HSE06 + spin-orbit coupling predicts that Ga₀.₆₈₇₅In₀.₃₁₂₅Sb/In₀.₆₂₅Ga₀.₃₇₅As₀.₇₅Sb₀.₂₅, coherently strained to (001)-oriented GaSb has a conduction band offset ΔEc (positive if lower in the first layer) of -0.676 eV, a valence band offset ΔEv (positive if lower in the second layer) of 0.423 eV, a calculated bandgap of the first layer of 0.351 eV and a calculated bandgap of the second layer of 0.098 eV.
a dielectric-dependent hybrid + spin-orbit coupling gives YScO₃/BiIn₀.₅Ga₀.₅O₃, coherently strained to (001)-oriented KTaO₃ (remark: this method failed a lab check: barrier for electrons) a conduction band offset ΔEc (positive if lower in the first layer) of -2.253 eV.
HSE06 + spin-orbit coupling gives InP₀.₀₆₂₅As₀.₉₃₇₅/Ga₀.₄₃₇₅Al₀.₅₆₂₅Sb, coherently strained to (110)-oriented GaSb a conduction band offset ΔEc (positive if lower in the first layer) of 1.316 eV, a valence band offset ΔEv (positive if lower in the second layer) of -0.410 eV, a calculated bandgap of the first layer of 0.290 eV and a calculated bandgap of the second layer of 1.196 eV.
a dielectric-dependent hybrid + spin-orbit coupling gives SrGe0.5Hf0.5O3/SrSnO3, coherently strained to (001)-oriented SrGe0.5Hf0.5O3 (remark: this method failed a lab check: barrier for electrons) a conduction band offset ΔEc (positive if lower in the first layer) of -2.941 eV.
HSE06 + spin-orbit coupling predicts that Al₀.₁₂₅In₀.₈₇₅As/GaSb, coherently strained to (001)-oriented GaSb has a conduction band offset ΔEc (positive if lower in the first layer) of 0.726 eV, a valence band offset ΔEv (positive if lower in the second layer) of -0.585 eV, a calculated bandgap of the first layer of 0.448 eV and a calculated bandgap of the second layer of 0.589 eV.
HSE06 + spin-orbit coupling gives Al₀.₅Ga₀.₅As₀.₇₅P₀.₂₅/Ga₀.₅In₀.₅P, coherently strained to (001)-oriented GaAs a conduction band offset ΔEc (positive if lower in the first layer) of -0.083 eV, a valence band offset ΔEv (positive if lower in the second layer) of 0.124 eV, a calculated bandgap of the first layer of 1.899 eV and a calculated bandgap of the second layer of 1.940 eV.
HSE06 + spin-orbit coupling predicts that GaN/In₀.₁₂₅Al₀.₆₂₅Ga₀.₂₅N, coherently strained to (0001)-oriented Al₀.₂₅Ga₀.₇₅N has a conduction band offset ΔEc (positive if lower in the first layer) of 0.317 eV, a calculated bandgap of the first layer of 3.259 eV and a calculated bandgap of the second layer of 3.838 eV.
HSE06 + spin-orbit coupling gives Al₀.₁₂₅Ga₀.₈₇₅As₀.₇₅P₀.₂₅/GaAs, coherently strained to (001)-oriented GaAs a conduction band offset ΔEc (positive if lower in the first layer) of -0.201 eV, a valence band offset ΔEv (positive if lower in the second layer) of -0.147 eV, a calculated bandgap of the first layer of 1.652 eV and a calculated bandgap of the second layer of 1.304 eV.
HSE06 + spin-orbit coupling gives ZnTe/MgTe₀.₅S₀.₅, coherently strained to (001)-oriented GaSb a conduction band offset ΔEc (positive if lower in the first layer) of 0.058 eV, a valence band offset ΔEv (positive if lower in the second layer) of 0.941 eV, a calculated bandgap of the first layer of 1.959 eV and a calculated bandgap of the second layer of 2.958 eV.
HSE06 + spin-orbit coupling gives Cd₀.₂₅Mg₀.₇₅S₀.₈₇₅Se₀.₁₂₅/Ge, coherently strained to (110)-oriented Ge (remark: this method failed a lab check: barrier for electrons) a conduction band offset ΔEc (positive if lower in the first layer) of -0.246 eV.
HSE06 + spin-orbit coupling gives ZnTe/CdSe₀.₆₂₅S₀.₃₇₅, coherently strained to (001)-oriented GaSb a conduction band offset ΔEc (positive if lower in the first layer) of -1.301 eV, a valence band offset ΔEv (positive if lower in the second layer) of 0.884 eV, a calculated bandgap of the first layer of 1.959 eV and a calculated bandgap of the second layer of 1.541 eV.
a dielectric-dependent hybrid + spin-orbit coupling gives Na₀.₅K₀.₅TaO₃/NaNbO₃, coherently strained to (001)-oriented NaNbO₃ (remark: this method failed a lab check: barrier for electrons) a conduction band offset ΔEc (positive if lower in the first layer) of -0.488 eV.
HSE06 + spin-orbit coupling gives GaAs/In₀.₀₆₂₅Al₀.₈₇₅Ga₀.₀₆₂₅As, coherently strained to (110)-oriented GaAs a conduction band offset ΔEc (positive if lower in the first layer) of 0.130 eV, a valence band offset ΔEv (positive if lower in the second layer) of 0.454 eV, a calculated bandgap of the first layer of 1.304 eV and a calculated bandgap of the second layer of 1.888 eV.
HSE06 + spin-orbit coupling predicts that Ga₀.₉₃₇₅Al₀.₀₆₂₅P/Ga₀.₈₇₅In₀.₁₂₅P, coherently strained to (001)-oriented AlAs₀.₃₇₅P₀.₆₂₅ has a conduction band offset ΔEc (positive if lower in the first layer) of 0.130 eV, a valence band offset ΔEv (positive if lower in the second layer) of -0.003 eV, a calculated bandgap of the first layer of 1.945 eV and a calculated bandgap of the second layer of 2.073 eV.
HSE06 + spin-orbit coupling gives CdTe/Mg₀.₉₃₇₅Hg₀.₀₆₂₅Te, coherently strained to (001)-oriented CdTe a conduction band offset ΔEc (positive if lower in the first layer) of 0.862 eV, a valence band offset ΔEv (positive if lower in the second layer) of 0.553 eV, a calculated bandgap of the first layer of 1.266 eV and a calculated bandgap of the second layer of 2.682 eV.
HSE06 + spin-orbit coupling gives ZnSe/In₀.₃₁₂₅Al₀.₆₈₇₅As₀.₅P₀.₅, coherently strained to (110)-oriented GaAs (remark: this method failed a lab check: barrier for electrons) a conduction band offset ΔEc (positive if lower in the first layer) of 0.088 eV.
HSE06 + spin-orbit coupling gives AlAs₀.₀₆₂₅P₀.₁₈₇₅Sb₀.₇₅/Al₀.₈₇₅Ga₀.₁₂₅As₀.₃₁₂₅Sb₀.₆₈₇₅, coherently strained to (001)-oriented GaSb a conduction band offset ΔEc (positive if lower in the first layer) of 0.129 eV, a valence band offset ΔEv (positive if lower in the second layer) of -0.049 eV, a calculated bandgap of the first layer of 1.244 eV and a calculated bandgap of the second layer of 1.323 eV.
a dielectric-dependent hybrid + spin-orbit coupling predicts that β-Ga₁.₇₅Al₀.₂₅O₃/β-Al₀.₂₅In₀.₂₅Ga₁.₅O₃, coherently strained to (010)-oriented β-Ga₂O₃ has a conduction band offset ΔEc (positive if lower in the first layer) of -0.233 eV, a calculated bandgap of the first layer of 5.240 eV and a calculated bandgap of the second layer of 5.016 eV.
HSE06 + spin-orbit coupling predicts that In0.1875Ga0.8125P/AlAs on GaAs0.5P0.5(110) has a conduction band offset ΔEc (positive if lower in the first layer) of -0.465 eV, a valence band offset ΔEv (positive if lower in the second layer) of -0.040 eV, a calculated bandgap of the first layer of 2.200 eV and a calculated bandgap of the second layer of 1.695 eV.
a dielectric-dependent hybrid + spin-orbit coupling predicts that SrZrO3/BiYO3 on SrZrO3(001) (remark: this method failed a lab check: barrier for electrons) has a conduction band offset ΔEc (positive if lower in the first layer) of -0.873 eV.
a dielectric-dependent hybrid + spin-orbit coupling predicts that β-Al0.25In0.25Ga1.5O3/β-Ga1.75Al0.25O3, coherently strained to (010)-oriented β-Ga1.75Al0.25O3 has a conduction band offset ΔEc (positive if lower in the first layer) of 0.254 eV, a calculated bandgap of the first layer of 5.039 eV and a calculated bandgap of the second layer of 5.310 eV.
HSE06 + spin-orbit coupling gives AlAs0.875P0.125/Al0.875Ga0.125As0.8125P0.1875 on In0.0625Ga0.9375As(001) a conduction band offset ΔEc (positive if lower in the first layer) of 0.025 eV, a valence band offset ΔEv (positive if lower in the second layer) of -0.053 eV, a calculated bandgap of the first layer of 1.929 eV and a calculated bandgap of the second layer of 1.901 eV.
HSE06 + spin-orbit coupling gives Ga₀.₅₆₂₅Al₀.₄₃₇₅As/Al₀.₂₅In₀.₇₅P, coherently strained to (001)-oriented GaAs a conduction band offset ΔEc (positive if lower in the first layer) of -0.187 eV, a valence band offset ΔEv (positive if lower in the second layer) of 0.274 eV, a calculated bandgap of the first layer of 1.916 eV and a calculated bandgap of the second layer of 2.002 eV.
HSE06 + spin-orbit coupling predicts that In₀.₄₃₇₅Ga₀.₅₆₂₅P₀.₁₈₇₅Sb₀.₈₁₂₅/Ga₀.₆₂₅Al₀.₃₇₅Sb, coherently strained to (001)-oriented GaSb has a conduction band offset ΔEc (positive if lower in the first layer) of 0.563 eV, a valence band offset ΔEv (positive if lower in the second layer) of 0.120 eV, a calculated bandgap of the first layer of 0.376 eV and a calculated bandgap of the second layer of 1.058 eV.